First-principles data

| formula | symmetry | case | theory | result |
|---|---|---|---|---|
| Cs₂In₃I₂Br₃ | C2/m | - | DFT-r2SCAN | mean electron effective mass 0.90 m_e |
| intermetallic La₃LuIn₄ | P4/mmm | - | MGGAC | density of states within about 0.2 eV of the Fermi level 0.398 states/eV per atom |
| CaCoRuSiGe | P4mm | - | DFT-PBEsol | volume 16.1 Å³/atom |
| CrPd3As2 | Ibam | - | PET-OMat-S (machine-learned potential) | volume 15.7 Å³/atom |
| C₃N | Cmmm | - | r2SCAN+rVV10 | calculated band gap 0.00 eV |
| AuSbS | C2/m | - | DFT-r2SCAN | volume 23.9 Å³/atom |
| PbMgSn2S4 | Cmmm | - | DFT-r2SCAN | density 5.326 g/cm³; mean distance to the nearest neighbour 2.783 Å; lattice constant a 8.141 Å; lattice constant b 11.42 Å; lattice constant c 4.006 Å; mean distance from the S site to its 6 nearest neighbours 2.859 Å |
| La₂CoSiGe | Cm | uniaxial strain ε = -1.6% along [100] | PET-OMat-S (machine-learned potential) | energy relative to the unstrained cell 1.506 meV/atom; uniaxial stress, positive in tension -1.304 GPa |